DFT results

r2SCAN+rVV10 run on In0.5Ga0.5As(110) (clean surface), O atom (bonded to 2 H, and to Ga of the surface) of intact adsorbed H2O, coverage 0.69 per nm² (remark: the alloy is an ordered stand-in) finished: distance from O to its nearest bonded H neighbour = 0.97 angstrom, O-H bond length (max) = 0.98 angstrom, O–Ga(surf) bond length = 2.14 angstrom, Δz above the uppermost heavy atom of the adsorbate-free surface = 0.9 angstrom
r2SCAN+rVV10 run on a-Ta2O5 functionalized with OH at 4.7 groups/nm², surface O atom (bonded to 2 H and Ta; donating an H bond to O; 2.0 Å below the adsorbate-free surface's top heavy atom) beside reacted SiCl4 (split into Cl3Si (on O) and Cl (with no bond to the surface)), coverage 0.79 per nm² (remark: one small patch, and a learned potential made the glass; the surface is metastable, as it has a lower form; other products may be lower) finished: distance from O to its nearest bonded H neighbour = 0.96 angstrom, O-H bond length (max) = 0.97 angstrom, bonded O–Ta distance = 2.28 angstrom, H···A contact length of the donated hydrogen bond (A = O) = 2.17 angstrom